Calculated properties

DFT (PBE) run on orthorhombic Hf2ZrTiN4 (space group Pmm2, No. 25), biaxial ε_∥ = -2%, (001) plane finished: maximum first-shell N–neighbour separation r_max = 2.309 angstrom, lattice strain perpendicular to the (001) planes = 1.443 %
DFT (r2SCAN) run on orthorhombic Y3ScIn2N6 (space group Pmmm, No. 47), biaxial ε_∥ = +1%, (001) plane finished: maximum first-shell N–neighbour separation r_max = 2.442 angstrom, lattice strain perpendicular to the (001) planes = -0.505 %
DFT (PBEsol) run on HfSi5N8 (space group Pm), +1.2% biaxial strain in the (001) plane finished: maximum first-shell N–neighbour separation r_max = 1.812 angstrom, lattice strain perpendicular to the (001) planes = -0.922 %
DFT (PBE) run on monoclinic InGa5N6 (space group Cm, No. 8), biaxial ε_∥ = +1%, (001) plane finished: maximum first-shell N–neighbour separation r_max = 2.159 angstrom, lattice strain perpendicular to the (001) planes = -0.739 %
DFT (PBEsol) run on monoclinic ScInAlN3 (space group Cm, No. 8), biaxial ε_∥ = -1.2%, (001) plane finished: maximum first-shell N–neighbour separation r_max = 2.173 angstrom, lattice strain perpendicular to the (001) planes = 1.341 %
DFT (PBEsol) run on monoclinic ZrTi5N6 (space group C2/m, No. 12), ε_[100] = +1.5%, uniaxial finished: maximum first-shell N–neighbour separation r_max = 2.208 angstrom, average Poisson strain = -0.374 %
DFT (PBEsol) run on monoclinic In2Ga3Al3N8 (space group Pm, No. 6), biaxial ε_∥ = -0.5%, (001) plane finished: maximum first-shell N–neighbour separation r_max = 2.176 angstrom, lattice strain perpendicular to the (001) planes = 0.271 %
DFT (r2SCAN) run on orthorhombic HfZr2TiN4 (space group Pmm2, No. 25), biaxial ε_∥ = +2%, (001) plane finished: maximum first-shell N–neighbour separation r_max = 2.314 angstrom, lattice strain perpendicular to the (001) planes = -1.048 %